Computed values

PBE gives Zn4TeSSe2 (space group Cm, no. 8) a heat of formation of -0.60 eV atom⁻¹. PBE gives AuIn4 intermetallic (space group Ccce, no. 68) a heat of formation of -0.12 eV atom⁻¹. PBEsol predicts that Ge5SSe2Te2 (space group Cm, no. 8) has a heat of formation of -0.17 eV atom⁻¹. LDA predicts that NiPtCo2Al8 intermetallic (space group P422, no. 89) (remark: doubtful: it includes the strain energy of another functional's geometry) has a heat of formation of -0.52 eV atom⁻¹.